Calculated properties

The (031) surface plane of Be<sub>2</sub>Ge<sub>3</sub>O<sub>8</sub> in Pmn2<sub>1</sub>, orthorhombic was studied in r²SCAN, where its surface energy equals 1.21 J/m².

The (01-13) surface plane of BeHfN<sub>2</sub> in P3m1, trigonal was studied in r²SCAN (remark: may be polar), where its surface energy equals 1.79 J/m².

Within r²SCAN, the (101) surface plane of Ca<sub>3</sub>Bi<sub>2</sub>O<sub>8</sub> in I4<sub>1</sub>/a, tetragonal is found to have a surface energy of 0.85 J/m².

The (100) surface plane of Ag<sub>3</sub>TaS<sub>4</sub> in Pnma, orthorhombic was studied in r2SCAN+rVV10, where its surface energy equals 0.24 J/m².

The (31-1) surface plane of Gd<sub>2</sub>Si<sub>2</sub>O<sub>7</sub> in C2/m, monoclinic was studied in r²SCAN, where its surface energy equals 1.23 J/m².

Within r2SCAN+rVV10, the (100) surface plane of MgBe<sub>3</sub>Se<sub>4</sub> in P-43m, cubic is found to have a surface energy of 0.81 J/m².

Within r2SCAN+rVV10, the (11-20) surface plane of LiGa<sub>6</sub>Si in R-3m, rhombohedral is found to have a surface energy of 0.99 J/m².

Within r2SCAN+rVV10, the (116) surface of BeSi2CN2 in I-4m2 is found to have a surface energy of 3.03 J/m².

Within r²SCAN, the (310) surface plane of sulvanite-type Cu<sub>3</sub>TaS<sub>4</sub> (remark: may be polar) is found to have a surface energy of 0.69 J/m².

Within r²SCAN, the (0001) surface plane of Zr<sub>2</sub>Nb<sub>3</sub>MoB<sub>12</sub> in P6/mmm, hexagonal is found to have a surface energy of 2.35 J/m².

The (110) surface plane of NaRuO<sub>2</sub> in C2/m, monoclinic was studied in r²SCAN, where its surface energy equals 1.21 J/m².

Within r²SCAN, the (102) surface plane of Cu<sub>2</sub>ZnGeTe<sub>4</sub> in I-42m, tetragonal is found to have a surface energy of 0.39 J/m².

The (310) surface plane of TlBi in Pm-3m, cubic was studied in r²SCAN, where its surface energy equals 0.04 J/m².

Within r²SCAN, the (10-11) surface plane of W<sub>2</sub>OsN in P6<sub>3</sub>/mmc, hexagonal is found to have a surface energy of 3.28 J/m².

The (10-13) surface plane of CdS in P6<sub>3</sub>/mmc, hexagonal was studied in r2SCAN+D4, where its surface energy equals 0.45 J/m².

The (010) surface plane of B<sub>2</sub>O<sub>3</sub> in Aea2, orthorhombic was studied in r²SCAN, where its surface energy equals 0.54 J/m². In the lab, B2O3 (phase not stated) shows a mean surface energy of 0.096 J/m² (solid).

The (011) surface of BaZn2As2 in Pnma was studied in r2SCAN+rVV10, where its surface energy equals 0.86 J/m².

The (11-2) surface plane of KBaCu<sub>2</sub>Sb<sub>2</sub> in P2<sub>1</sub>/c, monoclinic was studied in r2SCAN+rVV10, where its surface energy equals 0.70 J/m².

Within r²SCAN, the (001) surface of AcHO in P4/nmm is found to have a surface energy of 0.49 J/m².

Within r²SCAN, the (110) surface plane of K<sub>6</sub>Mg<sub>3</sub>As<sub>4</sub>S<sub>14</sub> in I2<sub>1</sub>3, cubic is found to have a surface energy of 0.40 J/m².

Within r²SCAN, the (12-1) surface of Y4GeSi3O14 in Pm is found to have a surface energy of 1.20 J/m².

The (101) surface plane of Mg<sub>4</sub>Pt<sub>3</sub>H<sub>4</sub> in I4/mmm, tetragonal was studied in r²SCAN, where its surface energy equals 0.87 J/m².

Within r²SCAN, the (116) surface plane of Co<sub>4</sub>Si<sub>3</sub>O<sub>12</sub> in I-42d, tetragonal (spin-restricted) (remark: may be polar) is found to have a surface energy of 1.75 J/m².

Within r²SCAN, the (201) surface plane of CaGa<sub>4</sub>O<sub>7</sub> in C2/c, monoclinic is found to have a surface energy of 1.20 J/m².

The (10-13) surface plane of ErMg<sub>2</sub>S<sub>3</sub> in P-3m1, trigonal was studied in r²SCAN, where its surface energy equals 0.67 J/m².

a (010)-oriented B$_4$Co$_7$Zn surface in Amm2 was studied in r²SCAN, where its surface energy equals 2.41 J/m².

Within r²SCAN, the (110) surface plane of Zn<sub>2</sub>AuGaTe<sub>4</sub> in I-42m, tetragonal is found to have a surface energy of 0.27 J/m².

Within r2SCAN+rVV10, the (102) surface of NdBiBr in P4/nmm is found to have a surface energy of 0.49 J/m².

The (11-1) surface plane of TiTaO<sub>3</sub>N in P2<sub>1</sub>, monoclinic was studied in r²SCAN (remark: may be polar), where its surface energy equals 1.32 J/m².

The (101) surface of ScTiH4 in P4/mmm was studied in r²SCAN, where its surface energy equals 1.15 J/m².

Within r²SCAN, the (0001) surface plane of MgAs<sub>2</sub>O<sub>6</sub> in P-31m, trigonal is found to have a surface energy of 1.07 J/m².

Within r²SCAN, the (100) surface plane of LaSiP<sub>2</sub>F in Pca2<sub>1</sub>, orthorhombic is found to have a surface energy of 0.73 J/m².